First-principles data

crystal & case & functional & remark & result \\
\hline
interstitial S atom beneath the Rh(110) surface & 1.6 S/nm², most stable site at a depth of 2.15–4.3 Å & rev-vdW-DF2 & metastable, as a structure with a displaced host atom lies lower & height of S above the clean surface's top atoms -3.79 Å; distance from S to the nearest Rh 2.13 Å; Bader charge of S -0.12 e \\
TS geometry for migration of atomic sulfur into Nb(110) & sulfur coverage 1.6 nm⁻², connecting the most favorable sites at most 2.15 Å and 2.15–4.3 Å beneath the surface & rev-vdW-DF2 & - & height of S above the clean surface's top atoms -1.63 Å; distance from S to the nearest Nb 2.24 Å; Bader charge of S -1.29 e \\